Computed values

| compound | symmetry | system | functional | remark | result |
|---|---|---|---|---|---|
| freestanding (011)-oriented antipolar Pbca Hf0.5Zr0.5O2 thin film with a thickness of 5 cation layers | - | indices based on a 10.0 × 5.2 × 5.1 Å unit cell, layered Hf/Zr ordering, bare surfaces | LDA on r2SCAN+rVV10 geometries | not checked against measurements; it may have no barrier to the lower form; only metastable | surface energy per unit area (mean of both faces) 2.0 J m⁻²; energy measured from that of the bulk P21/c monoclinic structure 928.9 meV per cation; vacuum-level difference ΔE_vac between the two sides (absolute value) 0.53 eV |
| bixbyite indium oxide | Ia-3 | chromium-for-indium substitution, charge 0, spin 3/2, on the In site with 6 O at a mean 2.18 Å, about S6 symmetry, nucleus: In with 6 O at 2.13 to 2.23 Å, 3.31 Å from the atom with the most spin, mean of 6 alike | r2SCAN on HSE06 geometries | the isotropic part lacks core polarization | A_iso(¹¹⁵In) 51.5 MHz; ¹¹⁵In dipolar hyperfine coupling T (A∥ = A_iso + 2T) 1.08 MHz |
| an adlayer of atomic N on Si-terminated ZrSi2(021) (axes c < a < b) | - | 0.92 nm² cell | rev-vdW-DF2 | the surface itself rearranges; lies above a mixture of thinner and denser layers in rev-vdW-DF2; may be far too high, as forms that rebuild the surface were set aside | Φ(θ = 13.1 nm⁻²) 4.66 eV; average QTAIM (Bader) charge per adsorbate at 13.1 nm⁻² -2.07 e |
| amorphous Al2O3 with 7.2 F atoms/nm² | - | Ta atom (bonded to 5 Cl, and to O of the surface) of intact adsorbed TaCl5, adsorbate coverage of 0.90 per nm² | r2SCAN ΔSCF on r2SCAN+rVV10 geometries | not checked against measurements; one small patch, and a learned potential made the glass; the surface is metastable, as it has a lower form; a bond of the surface opens; less sure for a transition metal in a compound | ΔEB(Ta 4f7/2) relative to Ta bound to 5 Cl in TaCl5(g) -0.54 eV; ΔBE_initial(Ta 4f7/2) vs. Ta bonded to 5 Cl in TaCl5(g) 0.18 eV; core-hole screening part of the Ta 4f7/2 CLS relative to Ta coordinated to 5 Cl in an isolated TaCl5 molecule -0.72 eV |
| rearranged model of F-containing a-HfO2 with O replaced at an areal density of 3.3 nm⁻² by 2 F per O | - | reaction O(surface) + F2(g) → 2 F(surface) + 1/2 O2(g), 1.20 nm^2 surface supercell | HSE06//r2SCAN+rVV10 | not checked against measurements; a rebuilt layer, which a real surface needn't reach; one patch of a glass that a learned potential made; the slab may be too thin | mean reaction energy between zero coverage and this coverage -4.60 eV |
| *(CH3)3CNH2 + *O → *(CH3)3CNH + *OH on Mo(110) | - | - | rev-vdW-DF2 | - | N-H bond length in the transition state (breaking bond) 1.75 Å; H-O bond length in the transition state (forming bond) 1.04 Å; ν_imag of the transition state (magnitude, slab frozen) 139 cm⁻¹; Q_ads^TS (Bader, net) -1.12 e; zero-point energy correction to the forward activation energy -0.12 eV |
| ordered Ga0.125Al0.875N | Cm | zinc-for-aluminum substitution, chemically ordered alloy, 2a site, 4 N neighbors, mean bond length 1.90 Å | hybrid DFT (HSE06) | not checked against measurements | E_ZPL (electron capture, initial charge 0) 4.41 eV; structural relaxation energy after a defect of charge 0 captures an electron 0.56 eV; mean phonon energy of the q → q − 1 electron-capture transition with q = 0 76 meV; S (Huang–Rhys, lower bound) for e⁻ capture at q = 0 7.4; classical nonradiative multiphonon (NMP) barrier for electron capture in charge state 0 6.64 eV; PL band maximum ħω_max for radiative capture of a CBM electron in charge state 0 3.85 eV |
| gas-phase reaction SbCl3(PH3) → SbCl3 + PH3 | - | - | PBE0-D3(BJ) | a ligand is only loosely held | reactant Sb-P distance to the leaving group 3.310 Å; total WMBO to the leaving ligand 0.14; Bader fragment charge of the leaving ligand before dissociation 0.06 e; electronic bond dissociation energy without fragment relaxation 27 kJ mol⁻¹ |
| xenon–iridium neutral-atom pair in isolation | - | lowest-lying electronic state obtained | scalar-relativistic r2SCAN | - | highest occupied orbital eigenvalue εH at 1.5 Å -4.90 eV; highest occupied orbital eigenvalue εH at 1.6 Å -4.85 eV; highest occupied orbital eigenvalue εH at 1.8 Å -4.82 eV; highest occupied orbital eigenvalue εH at 2 Å -5.01 eV; highest occupied orbital eigenvalue εH at 2.2 Å -4.83 eV; highest occupied orbital eigenvalue εH at 2.4 Å -4.53 eV |
| the aqueous equilibrium [MoO2(OH)2(H2O)] + C4H6O5 ⇌ [MoO2(C4H4O5)(H2O)2] + H2O | - | ligand, in any protonation state: L-malate | PBE0-D3(BJ)/SMD//B3LYP-D4 with no outer waters | not checked against measurements, and ωB97M-V/SMD's mean absolute error on binding constants is 8.1 log units | decimal logarithm of the equilibrium constant K at 25 °C 1.4 |
| diamond cubic silicon | - | nitrogen-boron pair (N_Si–B_Si), minimum-energy configuration at every charge state | hybrid DFT (HSE06) | a charge isn't stable at this strain | charge transition level ε(0/-1) relative to the VBM at +2% biaxial strain in the (001) plane, most favorable defect orientation 0.817 eV |
| reaction BCl3(NH3)(g) → BCl2(NH3)(g) + Cl(g) | - | - | PBE0-D3(BJ)//ωB97X-D3(BJ) | not checked against measurements | BDE at 0 K 4.88 eV |
| the gas-phase reaction [GaMe3]2 → 2 GaMe3 | - | - | r2SCAN-D4//PBE0-D3(BJ) | - | enthalpy of dissociation at 298 K 33.3 kJ mol⁻¹ |
| zinc-blende indium phosphide | - | aluminum interstitial | DD-RSH-CAM | a lower state may be missing; this method missed its lab check on levels | 300 K emission peak width (FWHM) for capture of a VBM hole by the +2 charge state 0.24 eV |
| LiGe | I41/amd | after r2SCAN structural relaxation | DFT (r2SCAN) | - | Sharvin conductance per unit area through the (001) plane 0.367 ×10¹⁵ S/m²; Sharvin conductance per unit area through the (100) plane 0.419 ×10¹⁵ S/m²; Sharvin conductance per unit area through the (110) plane 0.434 ×10¹⁵ S/m²; Sharvin conductance per unit area through the (101) plane 0.418 ×10¹⁵ S/m²; Sharvin conductance per unit area through the (111) plane 0.433 ×10¹⁵ S/m² |
| amorphous oxide with a metal composition of In:Ga:Zn = 5:1:3 | - | O atom (bonded to 2 In and 2 Zn; 2.82 Å from the defect) at interstitial H (charge -1; as H on metal; nearest metals Zn at 1.6 Å, Zn at 1.7 Å, Zn at 2.9 Å, In at 2.9 Å and Ga at 3.0 Å) | HSE06 on r2SCAN geometries | such values missed their lab check; a learned potential made the glass; usually not the lowest form at this charge | nuclear quadrupole coupling constant C_Q of ¹⁷O -2.26 MHz |